Computed values

When ordered Zr0.75Ti0.25Zn2 (R3m) is calculated with DFT (r2SCAN), the Ti-site Vzz is -0.01 ×10²¹ V/m².
When ScInO (R-3m) is calculated with DFT (r2SCAN), the Sc-site Vzz is 2.68 ×10²¹ V/m², the Sc quadrupolar asymmetry parameter ηQ is 0.00, the Sc NQCC (absolute value) is 14.3 MHz, the highest Sc NQR frequency is 3.06 MHz, the In-site Vzz is -16.6 ×10²¹ V/m² and the In quadrupolar asymmetry parameter ηQ is 0.00.
When RaNpS3 (Pnma) is calculated with r2SCAN+rVV10, the Ra-site Vzz is -9.09 ×10²¹ V/m² and the Ra quadrupolar asymmetry parameter ηQ is 0.69.
We ran DFT (r2SCAN) on BaLaF5 (C2/c) and found that its Ba-site Vzz is 5.81 ×10²¹ V/m², its Ba quadrupolar asymmetry parameter ηQ is 0.73, its Ba NQCC (absolute value) is 33.2 MHz, its highest Ba NQR frequency is 18.0 MHz, its La-site Vzz is 11.0 ×10²¹ V/m² and its La quadrupolar asymmetry parameter ηQ is 0.18.